Simulation summary

When gaseous TeMe(OtBu)⁺ (doublet, cation of: (tert-butoxo)(methyl)tellurium) is calculated with ωB97X-D3(BJ), the Te-C distance (center to ligand) is 2.083 Å, the Te-O distance is 1.877 Å and the C-Te-O angle is 92 degrees.